DFT results

We ran r2SCAN+D3(BJ) on NbS2 in Cmcm and found that its volume is 19.2 Å³/atom.
When Co on the P site (CoP) in CuPN₂ in I-42d (1 in 8) is calculated with PET-OMat-S (machine-learned potential), the substitution energy is 2.31 eV.
When the (11-20) surface of SrFeO6I in P312 (5.2 Å film) is calculated with DFT-PBEsol (remark: not the ground state; doubtful), the electron affinity is 4.91 eV.
We ran SevenNet-l3i5 (machine-learned potential) on a neutral O-site vacancy (VO) in Ba₂LaRuO₆ in R-3 (30-atom cell, from the pure elements) (remark: not the ground state) and found that its defect formation energy is 3.33 eV.
When Ga on the In site (GaIn) (11-fold site) in Sc₃Ni₂In₄ in P-6 (1 in 12) is calculated with DFT-HSE06, the substitution energy is -0.34 eV.
We ran DFT-HSE06 on LiAgMoO₄ in I-4 and found that its mean electron mass is 0.90 m_e.
We ran DFT-HSE06 on the LaScSe₂(11-20) surface in R-3m (15.9 Å film) and found that its calculated band gap is 0.00 eV.
We ran DFT-PBEsol on MgAg₅Ga₆ in C2/m and found that its lowest optical phonon at the zone centre (negative if imaginary) is 54.01 cm⁻¹.
We ran MS1 on the scheelite-type SrCrO₄(001) surface (6.1 Å film) (remark: doubtful: it includes the strain energy of another functional's geometry) and found that its surface energy is 0.37 J/m2.
We ran HLE17 on Na on the Ti site (NaTi) in TiPd₂ in I4/mmm (1 in 9) and found that its density of states within about 0.4 eV of the Fermi level is 0.713 states/eV per atom.
When Al on the In site (AlIn) (site 2 of 2) in Mg₁₂RhIn₃ in P4/mmm (16.7% Al) is calculated with r2SCAN+rVV10, the density of states within about 0.4 eV of the Fermi level is 0.412 states/eV per atom.
We ran DFT-HSE06 on the (010) surface of Sc7Co2Se2 in Imm2 (20.7 Å film) and found that its density of states within about 0.2 eV of the Fermi level is 0.477 states/eV per atom.
When CoNi₃Cu₂ in Pmn2₁ is calculated with DFT-r2SCAN, the longitudinal speed of sound in a polycrystal is 5.643 km/s, the transverse speed of sound in a polycrystal is 2.834 km/s and the elastic Debye temperature is 426.9 K.
We ran r2SCAN+D3(BJ) on a neutral S vacancy (site 6 of 7) in Mo2V2S7Se in P3m1 (36-atom cell) and found that its density of states within about 0.4 eV of the Fermi level is 0.195 states/eV per atom, its spin polarisation near the Fermi level is -46.20 %, its net spin moment of the cell is 5.8 μB and its largest spin moment on one atom is 0.959 μB.
We ran DFT-r2SCAN on a neutral Ag-site vacancy (VAg) (site 5 of 7) in Ag₁₄SnGe in Amm2 (32-atom cell) and found that its density of states within about 0.4 eV of the Fermi level is 0.292 states/eV per atom.
We ran DFT-r2SCAN on Fe₄Ni₅ in I4/mmm and found that its net moment is 1.72 μB/atom.
When TaW₆ in R-3 is calculated with EAM (force field), the bulk modulus is 292 GPa.
When CsRbCu₂F₆ in I422 is calculated with DFT-HSE06, the calculated band gap is 0.00 eV.
We ran DFT-PBEsol on Ta₃Mo₅ in Im-3m and found that its volume is 16.1 Å³/atom.
We ran SCAN on a neutral Hg-site vacancy (VHg) (site 1 of 2) in Hg₂ZnSe₃ in P3m1 (24-atom cell, from the pure elements) (remark: doubtful: it includes the strain energy of another functional's geometry) and found that its defect formation energy is 1.88 eV.
We ran DFT-PBEsol on the MgCd₄S₃Te₂(100) surface in I-4m2 (4.3 Å film) and found that its electron affinity is 3.89 eV.
When CdInGaGeN₄ in I-4 is calculated with DFT-HSE06, the hole mass (harmonic mean over directions) is 0.368 m_e and the energy of mixing from CdIn2GeN4 and CdGa2GeN4 in the I-42m structure is -5.663 meV/atom.
We ran vdW-DF2 on a neutral V vacancy in VPdS2 in P-6m2 (36-atom cell) and found that its density of states within about 0.4 eV of the Fermi level is 0.584 states/eV per atom.
We ran r2SCAN+SOC on neutral antisite Al on the Ir sublattice (AlIr) (site 3 of 3) in La₂Ir₄AlSn₃ in P-4m2 (30-atom cell, from the pure elements) and found that its defect formation energy is 0.78 eV.
We ran DFT-r2SCAN on Sc2ZrPd3 in P4/mmm and found that its lattice constant a is 3.253 Å and its lattice constant c is 10.21 Å.
When the (110) surface of MoCu in P4/mmm (3.6 Å film) is calculated with optB86b-vdW, the density of states within about 0.2 eV of the Fermi level is 0.645 states/eV per atom.
We ran DFT-r2SCAN on the (100) surface of CrIr in Pmma (10.4 Å film) and found that its work function is 4.93 eV.
We ran optB86b-vdW on Ge on the Si site (GeSi) in SnHfSi₂O₇ in C2 (25% Ge) (remark: doubtful: the cells may differ in a second way, such as a distortion that only some of them made, so their differences needn't come from the stated change) and found that its calculated widest gap near the Fermi level is 3.095 eV and its calculated gap between filled and empty levels is 3.095 eV.
When the KClF₂(11-20) surface in R-3m (8.6 Å film) is calculated with r2SCAN+D3(BJ)-ATM, the electron affinity is 3.13 eV.
We ran r2SCAN+D3(BJ) on Sr₄AsP₃F₄ in Cm and found that its density of states within about 0.4 eV of the Fermi level is 0.148 states/eV per atom and its energy of mixing from SrAsF and SrPF in the Cmcm structure is 2.821 meV/atom.
When the Fr₂AsOF₅(100) surface in I4mm (9.5 Å film) is calculated with DFT (LDA), the ionization energy is 6.04 eV.
When WRh₂ in I4₁/amd is calculated with PET-MAD-S 1.6 (machine-learned potential), the volume is 14.3 Å³/atom.